Crystal, Symmetry, Method, Result
orthorhombic Ca₂RhZn₂, "Immm, No. 71", r²SCAN, number of electrons in occupied 4d states per Rh atom 9.0; occupied Rh 4d band center relative to the Fermi level -1.88 eV; number of electrons in occupied 3d states per Zn atom 10; occupied Zn 3d band center relative to the Fermi level -7.30 eV
tetragonal InRuScY, "P4mm, No. 99", r²SCAN, product of resistivity and electron mean free path along the least favourable axis 21.1 ×10⁻¹⁶ Ω m²
Rb3Ca2BiO6, C2/m, r²SCAN, "number of electrons in occupied 4p states per Rb atom 6.0; rubidium 4p band centre (filled states only, valence band top at zero) -9.86 eV; number of electrons in occupied 6s states per Bi atom 1.0; bismuth 6s band centre (filled states only, valence band top at zero) -7.87 eV; number of electrons in occupied 6p states per Bi atom 1.2; bismuth 6p band centre (filled states only, valence band top at zero) -2.96 eV"
C12H44Cl6N6O4, P-1, HSE06, "theoretical smallest direct band-gap energy E_g,dir 6.83 eV; theoretical E_gap with SO coupling 6.73 eV"